compound & symmetry & method & remark & transverse speed of sound in a polycrystal [km/s] & elastic Debye temperature [K] \\
\hline
HfSnGe2O8 & Cmmm & PBEsol & - & 3.893 & 583.4 \\
Hg2Cd4TeSSe4 & Cm & Stillinger-Weber (force field) & - & 1.979 & 215.6 \\
In3GaSeS3 & Pm & PBEsol & doubtful: it relaxed to a cell whose proportions differ from the given one's by over 8% & 2.020 & 234.8 \\
CrAu8 & I4/mmm & PBEsol & - & 1.215 & 160.6 \\